Simulation summary

formula & space group & case & method & remark & result \\
\hline
Hf(NMe2)4 adsorbed on fluorinated MgO(111), with 13.1 bridging F per nm² & - & coverage 1.09 per nm², intact & rev-vdW-DF2//r²SCAN+rVV10 & not checked against measurements; a dense layer's value rather than a lone molecule's & adsorption energy (negative if bound) -0.51 eV \\
O vacancy with added H and F near the interface of Al2O3 on GaN(0001) & - & 0.8 Å deep in a-Al2O3 on Ga-face GaN (0001), interface 1 & HSE06 & one site in one model; shallow levels aren't counted & thermodynamically stable charge state for EF at the GaN valence band maximum 2 e; stable charge state at the CBM of GaN 0.00 e \\
aqueous [Au(C2H2N3)2]⁻ & - & linear, singlet, ligand bound by 2 ring N; ligand, in any protonation state: 1,2,4-triazole & ωB97M-V/SMD//B3LYP-D4 with no outer waters & - & WBI(Au–N_ring) 0.41 \\
subsurface hydrogen occupying an interstitial position in Rh(100) & - & weakest-bound H at 10.4 atoms/nm² (6/cell), most stable site at 2.15–4.3 Å depth, others still adsorbed & r²SCAN+rVV10 on rescaled rev-vdW-DF2 geometries & the same calculation in rev-vdW-DF2 missed its lab check on pure metals & energy relative to the H adatom 0.83 eV \\
solid V(C10H21O)3O (C10H21O has SMILES CC(C)(C)C(C)([O-])C(C)(C)C) & - & molecular solid with C2/c symmetry, 4-formula-unit primitive cell, idealized ordered version of a disordered crystal & rev-vdW-DF2 & this method missed its lab check on differences between like compounds; this functional's sublimation energies depend on the pseudopotentials & static sublimation energy without vibrational contributions 161.4 kJ mol⁻¹; Δ_subH at 298 K (approximated by static Δ_subE − 2RT) 156.5 kJ mol⁻¹; ΔE (crystal → unrelaxed gas-phase molecules) 167.8 kJ mol⁻¹; monomer relaxation energy E(optimized) − E(crystal geometry) -6.4 kJ mol⁻¹ \\
the reaction Co(iPr-dad)2(g) + 2 SiCl4(g) + 2 H2(g) → CoSi2(s) + 6 C2H4(g) + 4 HCN(g) + 8 HCl(g) & - & iPr-dad: 1,4-diisopropyl-1,4-diazabutadiene & ωB97M-V with measured sublimation enthalpies and rev-vdW-DF2's formation energy of the solid & this method missed its lab check & reaction enthalpy at 298 K 13.80 eV \\
Sb atom dissolved interstitially in amorphous SiBCN with 8% H content & - & q = -1, midgap Fermi level, mean over the most stable site in each supercell & r²SCAN & not checked against measurements; the glass is a bond-switching model; the guest binds to a flaw of the glass in some cells; the glass settled further in some cells; charge or spin leaves the guest in some cells; an electronic state is unsure & E_sol vs. bulk Sb 1.46 eV; solution energy relative to an isolated Sb atom -1.08 eV \\
α-cristobalite SiO2(101) surface with 4.9 single silanol groups per nm² & - & band of the O-H stretch of weakly hydrogen-bonded OH bonded to Si (the lower in wavenumber of 2 such; one mode per cell) at the reacting site before the step O-HfCl3* + O → O-HfOCl2* + Cl (earlier: HfCl4 binds at O-H and loses Cl as HCl), lateral cell size 1.6 nm² & rev-vdW-DF2 & not checked against measurements & infrared intensity per cell for polarization perpendicular to the surface 13 km/mol \\
tetragonal P42/nmc phase of ZrO2 with 1.56% of the O sublattice left vacant without charge compensation & - & sharing the in-plane lattice of the polar phase's (111) film at +2% biaxial strain, in the orientation where its own energy is lowest, Zr32O63 computational cell & PBEsol & the same calculation in r2SCAN+rVV10 missed its lab check & energy relative to the polar orthorhombic Pca2_1 film 18.5 meV per formula unit \\
AlRh & #221 & Bi solute, element-rich limits at μi = μi(pure element) or where a vacancy formation energy reaches zero, other compounds neglected & PBEsol on r²SCAN geometries & the same calculation in r2SCAN missed its lab check; this route is in doubt & activation energy for Al-vacancy-mediated diffusion at equilibrium under Rh-rich conditions, referenced to the most stable site 1.46 eV; equilibrium activation energy Q for diffusion via Al vacancies in the Al-rich limit, measured from its lowest-energy site 3.63 eV \\
(2×2)-O/Ru(0001), 0.25 ML in hcp hollow sites & - & band of the antisymmetric C-H stretch of CH3 bonded to Pt (4 modes per cell) at the reacting site after the step Pt(MeCp)Me3 → Pt(MeCp)Me2* + Me*, lateral cell size 1.0 nm² & r²SCAN+rVV10 & the product may have lower forms & mean bond distance of the stretching bonds 1.092 angstrom; Cartesian interatomic force constant along the bond 30.5 eV/Å² \\
monoclinic Ga2O3 & - & gallium-site rhenium, charge +4, on the Ga site with 4 O at 1.84 to 1.87 Å, atom: O with 1 Re at 1.75 Å, 1.7 Å from the defect & PBEsol ΔSCF on r²SCAN geometries & such values missed their lab check; less sure, as charge may have moved towards the hole & O 1s binding energy shift with respect to the corresponding site in the pristine bulk 2.93 eV; ΔEB(O 1s) relative to the perfect-crystal O site average 2.71 eV \\
MoC & P-6m2 & Ni on Mo's site, rich limits set by the pure elements or spontaneous vacancies, ignoring other compounds & PBEsol on r²SCAN geometries & not checked against measurements & solution energy of Ni under Mo-rich conditions, relative to bulk Ni 3.05 eV; solution energy of Ni under C-rich conditions, relative to bulk Ni 2.60 eV \\
CuAu-type GaInAs2 & - & gallium-site silicon neighboring an arsenic vacancy, In and Ga in alternate (001) planes (the real alloy is mostly random), charge 0, Cs symmetry, local vibrational mode: the 3rd highest of 3 & r²SCAN & may lie within the host's longitudinal optical band & harmonic vibrational frequency shift on substituting ³⁰Si for the defect's ²⁸Si -5.5 1/cm \\
AbbA BaaB-stacked GaSe-type In2SeTe bilayer, upper layer Te-In-In-Se and lower layer Se-In-In-Te from the bottom & - & registry given bottom first, anions in caps & LDA & not checked against measurements & energy of the valence band top measured from the vacuum level above -5.605 eV; vacuum-aligned CBM (top-side vacuum reference) -4.793 eV \\
an O vacancy with added 2 H near the interface of Al-doped HfO2/SiO2 on Si(001) & - & 0.5 Å into the amorphous SiO2 from interface 2, the first interface of SiO2 with HfO2 & HSE06 & one site in one model; includes a wider rearrangement of the stack; not checked against measurements & binding energy (positive if bound) relative to 2 separate atoms of interstitial H 2.4 Å into the amorphous SiO2 (Fermi level at mid-gap of Si) -0.64 eV; binding energy (positive if bound) relative to 2 separate atoms of interstitial H 2.4 Å into the amorphous SiO2 (Fermi level at the CBM of Si) -1.77 eV \\
amorphous Ga-Zn-O with Ga:Zn = 1:5 & - & Zn atom (bonded to 3 O; to 4 O without the defect; 1.49 Å from the defect) at an O vacancy (charge 0; the missing O was bonded to 1 Ga and 2 Zn; nearest metals Ga at 1.5 Å, Zn at 1.5 Å, Zn at 1.8 Å, Ga at 3.1 Å and Zn at 3.2 Å) & LAK on r²SCAN geometries & such values missed their lab check; a learned potential made the glass & C_Q (e²qQ/h) of ⁶⁷Zn 7.2 MHz \\
solution-phase Si-Si bond oxidation of SiH(SiH3)(OH)-SiH3 (Si cluster model, oxidizer: H2SO5, solvent: water) & - & stepwise oxidation by 1 molar preassociated etchant with 3 added explicit waters & PBE0-D3(BJ)/SMD//B3LYP-D4 & this method missed its lab check; the change with temperature is unreliable & decadic logarithm of the Eyring–Polanyi rate per bond in s⁻¹ at 80 °C with the pre-formed etchant complex at 1 mol dm⁻³ 0.0; decadic logarithm of the Eyring–Polanyi rate per bond in s⁻¹ at 130 °C with the pre-formed etchant complex at 1 mol dm⁻³ 0.6 \\
diamond cubic Si & - & substitutional sulfur atom neighboring an interstitial oxygen atom, spin-polarized, total moment 0 μB at charge state +2 and 1 μB at charge state +1 & r²SCAN & - & configuration-coordinate difference ΔQ between the q = +2 and q = +1 equilibrium geometries 2.24 amu^½ Å; maximum atomic displacement between charge states +2 and +1 0.23 angstrom \\
AlN (10-10) face with all top aluminum sites singly occupied by OH and all top nitrogen sites singly occupied by hydrogen & - & F atom (bonded to W; one of 5 alike) of intact adsorbed WF6, at a coverage of 1.08/nm² & HSE06 ΔSCF on r²SCAN+rVV10 geometries & not checked against measurements; the surface is metastable, as it has a lower form; partly dissociated, with a bond stretched by over 18%; at best metastable, as a reacted form is lower; a bond of the surface opens & ΔBE(F 1s) vs. F bonded to W in WF6(g) -3.02 eV \\
transition state of the gas-phase protolysis YCp3 + N2H4 → Y(NH2NH)Cp2 + CpH & - & reaction path with 2S+1 = 1 & ωB97X-D3(BJ) & - & H···C separation in the nascent bond 1.31 angstrom; Mayer bond order of the forming H-C bond 0.57 \\
gas-phase dissociative ionization e⁻ + ScCl2(SMe) → ScCl2 + SMe⁺ (rearranged) + 2 e⁻ & - & - & PBE0-D3(BJ)//ωB97X-D3(BJ) & not checked against measurements & 0 K thermochemical threshold energy 11.75 eV \\
Al3Ti & #139 & ruthenium diffusion by exchange with a vacancy, from substitutional Ru on the Al sublattice plus an Al vacancy, the most stable pair having Ru on an Ti site & PBEsol on r²SCAN geometries & the same calculation in r2SCAN missed its lab check; an upper bound & diffusion activation energy at constant vacancy concentration 0.69 eV \\
gaseous IrH(OH)Cl3 & - & - & PW6B95-D3(BJ)//ωB97X-D3(BJ) & strong spin-orbit coupling is left out & S–T gap (E_singlet − E_triplet) 24.5 kJ mol⁻¹ \\
bixbyite-structured Y2O3 (111) surface without adsorbates & - & etch step (*Cl)2(*O)2(*OH)3YCl → the surface without it + YCl3(g) (YCl3 leaving; once the site has reacted with 3 HCl), periodic slab with a lateral area of 1.94 nm² & HSE06-D3(BJ)//r²SCAN+rVV10 & - & calculated pre-reaction bandgap of the thin slab with surface states 4.14 eV; E_HOMO (slab, before reaction, vs. vacuum) -7.03 eV; vacuum-aligned LUMO level of the starting slab -2.89 eV; calculated thin-slab E_gap incl. surface states after reaction and desorption of any volatile product 4.34 eV; position of the slab's highest occupied electronic level after the step and loss of any gaseous product (vacuum level set to zero) -6.22 eV; lowest unoccupied energy level of the slab relative to vacuum after the reaction step and removal of any gaseous product -1.88 eV \\
bare Cu2O(111) & - & Br atom (bonded to Cu of the surface) of reacted HBr (split into Br (on Cu) and H (on O)), coverage 0.81 per nm² & PBEsol ΔSCF on r²SCAN+rVV10 geometries & not checked against measurements; another termination may be more stable; the surface is metastable, as it has a lower form; includes a rearrangement of the slab; other products may be lower & ΔBE(Br 3d5/2) vs. Br bonded to H in HBr(g) -3.73 eV \\
a-HfO2 (6.7 OH/nm²) & - & Mo atom (bonded to 4 N, and to 2 O of the surface) of intact adsorbed Mo(NMe2)4, at a coverage of 0.84/nm² & HSE06 ΔSCF on r²SCAN+rVV10 geometries & not checked against measurements; one small patch, and a learned potential made the glass; a lower magnetic state wasn't used; at best metastable, as a reacted form is lower; less sure for a transition metal in a compound & core-level Mo 3d5/2 binding-energy shift (relative to Mo bonded to 4 N in gaseous Mo(NMe2)4) 0.02 eV \\
the reaction NH3* + F* → NH2* + HF* on Si-terminated Mo5Si3(110) & - & - & harmonic transition-state theory on rev-vdW-DF2 & this method missed its lab check on barriers & log10 of the backward rate constant in site⁻¹ s⁻¹ at 300 °C and unit coverages 7.2 \\
gaseous SiH2INHN(CH3)2 & - & - & ωB97X-D3(BJ) & - & electric dipole magnitude 2.92 D \\
amorphous In-Ga-O with In:Ga = 1:5 & - & Ga atom (bonded to 4 O; 3.80 Å from the defect) at an O vacancy (charge +2; the missing O was bonded to 1 In and 2 Ga; nearest metals Ga at 2.1 Å, Ga at 2.3 Å, In at 2.4 Å, Ga at 3.1 Å and Ga at 3.2 Å) & LAK on r²SCAN geometries & such values missed their lab check; a learned potential made the glass; includes a lasting rearrangement of the glass & C_Q (e²qQ/h) of ⁷¹Ga -23.2 MHz \\
NbB2 & P6/mmm & Ta migration by the interstitial mechanism & RPBE on r²SCAN geometries & not checked against measurements & migration energy in the (001) plane 1.21 eV; upper bound on the 3D migration barrier 2.26 eV; transition-state solution energy of Ta, highest saddle, vs. elemental bulk Ta 12.10 eV \\
Al(CH3)2Cl* → Al(CH3)2* + Cl* on I-precovered Al/Sc-terminated Al3Sc(111) (5.2 I/nm²) & - & simulation cell of 1.16 nm² in the surface plane & harmonic transition-state theory on rev-vdW-DF2 & this method missed its lab check on clean surfaces' barriers; the saddle has no imaginary mode on a rigid slab; any barrier to entering the layer is left out; may be too fast, as any rise to the separated fragments isn't counted & log10 of the probability of reaction per impinging gas molecule at 300 °C, provided the layer does not block it -1.8 \\